zinc blende SiGe in F$\bar{4}$3m, No. 216, arsenic incorporated on the germanium sublattice (As$_{\mathrm{Ge}}$), 1 in 16 by r²SCAN => unit-cell parameter a 5.553 Å, mean dopant–neighbour distance over the 4 closest atoms 2.440 Å, ΔV/V (per-atom volumes) -0.279 %